an independent-particle absorption spectrum (r²SCAN, shifted to HSE06's gap) predicts that LiLaB2O5 in C222_1, no. 20 (gap: HSE06, wavelength: 589, thickness: 500) has a calculated blueshift of the optical absorption onset from the electronic band gap of 0.24 eV, a variation of the optical absorption onset with polarisation of 0.13 eV, an absorption coefficient at 589 nm of 0.00 per μm, a theoretical maximum solar cell efficiency for a film 500 nm thick of 0.0 % and a V_d of 64.2.